DFT results

crystal; space group; theory; max. atomic moment [μ_B]; magnetization [T]; E(lowest non-FM order) − E(FM) [meV per magnetic atom]
monoclinic AuRuF7; P21/c; r²SCAN+rVV10; 1.52; 0.00; -29